Simulation summary

Within PET-OMat-S+D3(BJ) (machine-learned potential), BiSbSeTe₂ (R3m) is found to have an elastic stiffness c44 of 31.30 GPa.
Within PW91, WTiN₂ (R3̄m) is found to have a density of states N(E) averaged over approximately E_F ± 0.2 eV of 0.547 states/eV per atom and a mean Fermi velocity ⟨v_F⟩ of 5.797 10⁵ m/s.
Within r2SCAN meta-GGA, BaPbSn2O6 (P4/mmm) (+1% uniaxial strain along [001]) is found to have a lattice parameter along the a axis of 4.100 angstrom, a c-axis length of 8.293 angstrom, a mass density of 8.077 g/cm3, an average nearest-neighbour interatomic distance of 2.224 angstrom, a minimum first-shell coordination distance d_min of O of 2.050 angstrom and a distance from oxygen to the furthest atom in its first coordination sphere of 2.094 angstrom.
Within PET-OMat-S+D3(BJ) (machine-learned potential), Ga₄As₃P (P4̄3m) is found to have an average volume per atom of 22 A^3/atom.
Within SevenNet-l3i5 (machine-learned potential), Ag4In4Se7S (R3m) is found to have an elastic stiffness c44 of 2.39 GPa.
GaB5N3P3 (Amm2) was studied in r2SCAN meta-GGA, where its density of states N(E) averaged over approximately E_F ± 0.4 eV equals 0.275 states/eV per atom.
GaIn₂As₃ (P3m1) (+3% equibiaxial strain in (0001)) was studied in PET-OMat-S+D3(BJ) (machine-learned potential), where its E(ε) − E(0) equals 16.62 meV/atom and its direction-averaged in-plane stress σ_ip (positive for tension) equals 3.177 GPa.
Within DFT (PBE), AlCo (Pm3̄m) (constrained to the IrAl lattice) is found to have a B_0 of 85 GPa. As measured, unstrained AlCo (CsCl type, Pm-3m) has a bulk modulus of 162 GPa.